DFT results

PBE gives an In$_\text{Si}$ center in TiVSiGe (space group #25) (with 12.5% indium) a DOS near E$_F$ (about ±0.4 eV) of 0.726 states/eV per atom.

HSE06@PBE predicts that MgSnO2 (space group P21/m) has a theoretical energy band gap of 2.81 eV.

PBEsol gives the (11-20) surface of ScInN2 (space group R-3m) (4.9 Å film) a mean NN distance of 2.187 Å, a film thickness measured between the outermost atomic centers of 3.282 Å and a shortest interatomic distance of 2.088 Å.

PBEsol predicts that YLuSc$_2$O$_6$ (space group #146) has a frequency of the highest optical mode at Γ in the computed cell of 637.9 cm^-1, a ΔH$_{mix}$ relative to YSc$_3$O$_6$ (R3) and YLu$_3$O$_6$ (R3) of 10.71 meV atom⁻¹, a G$_{VRH}$ of 76.64 GPa, a VRH Young's modulus of 193.8 GPa, an elastic stiffness c11 of 303.1 GPa and an elastic stiffness c12 of 118.9 GPa.

PET-OMat-S (machine-learned potential) gives a neutral V$_\text{Si}$ center in TaSiC$_2$ (space group #160) (pure-element reservoirs, 28-atom supercell) a formation energy E$_f$ of 3.32 eV.

PW91 predicts that a neutral V$_\text{Br}$ center in K$_2$BrCl (space group #123) (simulation box of 32 atoms) has a total magnetization of the cell of 0.998 μ_B and a maximum spin magnetic moment on a single atom of 0.010 μ_B.

PBEsol gives Li$_2$PdH$_4$(101) (space group #139) (thickness t = 11.0 Å) an electron affinity χ of 3.91 eV.

PBE predicts that HfTi$_2$NbN$_4$ (space group #25) has a DOS near E$_F$ (about ±0.4 eV) of 0.420 states/eV per atom.

PBE+D3(BJ) gives a neutral Li$_\text{i}$ center in Al$_4$SbPAs$_2$ (space group #6) (pure-element reservoirs, 32-atom supercell) (remark: doubtful: it includes the strain energy of another functional's geometry) a formation energy E$_f$ of 0.21 eV.

PBEsol gives wurtzite zinc sulfide(10$\bar{1}$0) (space group #186) (thickness t = 13.3 Å) an ionization potential (IP) of 6.04 eV. In experiments on ZnS (phase not stated), the ionisation energy is 7.6 eV.

revPBE+D3 gives a neutral V$_\text{O}$ center (next to 1 Cu and 3 Ga) in Cu$_2$InGaO$_4$ (space group #164) (simulation box of 32 atoms) a theoretical widest gap in the density of states around E$_F$ of 0.738 eV and a theoretical highest occupied to lowest unoccupied eigenvalue gap of 0.738 eV.

PBEsol gives the (0001) surface of Fe3Sn (space group P63/mmc) (4.3 Å film) a mean NN distance of 2.452 Å, a film thickness measured between the outermost atomic centers of 2.949 Å and a shortest interatomic distance of 2.357 Å.